- KV4O8 (Cm): PBE+U maximum local spin moment 1.840 μB
- CrPSe4, 2D form: hybrid DFT (HSE06) maximum local spin moment 3.118 μB